GGA-PBEsol predicts that trigonal InGaAlN3 (P3m1, trigonal) (remark: doubtful) has a harmonic mean of the directional hole effective masses of 0.381 m_0.

GLLB-SC gives B-V2O5 (C2/c) a harmonic mean of the directional hole effective masses of 2.071 m_0.

optB88-vdW gives AgAlS2 (Pna21) (remark: doubtful) a harmonic mean of the directional hole effective masses of 0.989 m_0.

BEEF-vdW gives C8H2Cl4O4 (C2/m) (at 4.5 GPa) (remark: doubtful) a harmonic mean of the directional hole effective masses of 3.665 m_0.

HSE06+D3 gives rhombohedral ordered GaTe0.5S0.5 (R3m, rhombohedral) (remark: doubtful) a harmonic mean of the directional hole effective masses of 0.494 m_0.

rev-vdW-DF2 predicts that monoclinic YInCl6 (C2/m, monoclinic) (remark: doubtful) has a harmonic mean of the directional hole effective masses of 1.936 m_0.

TASK gives monoclinic ZnCu2SiTe3S (Pc, monoclinic) a harmonic mean of the directional hole effective masses of 0.470 m_0 and a median energy of optical transitions of 5.163 eV.

LDA predicts that rhombohedral CaBi2ZrO6 (R3, rhombohedral) (remark: doubtful) has a harmonic mean of the directional hole effective masses of 2.567 m_0.

LDA predicts that triclinic C5H4As2O3Se2 (P-1, triclinic) (P = 2 GPa) has a harmonic mean of the directional hole effective masses of 2.171 m_0.

mBJ+SOC gives cubic MgTiIrAl (F-43m, cubic) a harmonic mean of the directional hole effective masses of 0.942 m_0.

MGGAC predicts that triclinic InTeO3H (P-1, triclinic) has a harmonic mean of the directional hole effective masses of 1.411 m_0 and a median energy of optical transitions of 7.495 eV.

GGA-PBEsol predicts that orthorhombic CdBe4S3Te2 (Imm2, orthorhombic) has a harmonic mean of the directional hole effective masses of 0.433 m_0.

r²SCAN predicts that Sr2Ge3O8 (C2/m) (remark: doubtful) has a harmonic mean of the directional hole effective masses of 2.806 m_0.

TASK gives monoclinic C10H4Br2N4S4 (P2_1/c, monoclinic) (P = 1 GPa) (remark: doubtful) a harmonic mean of the directional hole effective masses of 1.214 m_0.

LDA predicts that K2NiF4-type Ca2GeO4 (I4/mmm, tetragonal) ((001) biaxial strain, ε_∥ = +1.5%, ε_⊥ = 0) has a harmonic mean of the directional hole effective masses of 1.207 m_0, an energy difference ΔE with respect to the unstrained lattice of 5.177 meV/atom and an average in-plane stress (tensile positive) of 5.041 GPa.

r²SCAN gives tetragonal CaIn2O4 (I4/mmm, tetragonal) a harmonic mean of the directional hole effective masses of 1.611 m_0.

revTPSS gives monoclinic YScGe2O7 (C2, monoclinic) a harmonic mean of the directional hole effective masses of 1.784 m_0.

rVV10 predicts that cubic Ne (Im-3m, cubic) (remark: doubtful: two programs disagree under rVV10) has a harmonic mean of the directional hole effective masses of 5.552 m_0.

HSE predicts that tetragonal CsCu2P (I4_1/amd, tetragonal) (P = 1 GPa) (remark: doubtful) has a harmonic mean of the directional hole effective masses of 0.855 m_0.

LMBJ predicts that monoclinic Ag2ZnGeSSe3 (Cm, monoclinic) (remark: doubtful) has a harmonic mean of the directional hole effective masses of 0.480 m_0.

r2SCAN+D3(BJ) gives C11H20N2O3 (P1) (at 2 GPa) (remark: doubtful) a harmonic mean of the directional hole effective masses of 4.251 m_0.

revTPSS gives MgCd2Hg2S5 (R3m) (at 8 GPa) a harmonic mean of the directional hole effective masses of 0.273 m_0.

LAK gives Mg6SnO8 (Fm-3m) (+0.75% biaxial strain in the (001) plane) (remark: doubtful) a harmonic mean of the directional hole effective masses of 1.588 m_0.

r²SCAN predicts that monoclinic ordered KZr0.5Ti0.5O3 (Cm, monoclinic) (uniaxially strained by +0.8% along [100]) (remark: doubtful) has a harmonic mean of the directional hole effective masses of 4.693 m_0.